First-principles data

Calculations on ZrLi2N2 (#164) (element: N) with r²SCAN, harmonic yield a root-mean-square displacement of N along one axis at 298 K by r2SCAN of 0.064 Å.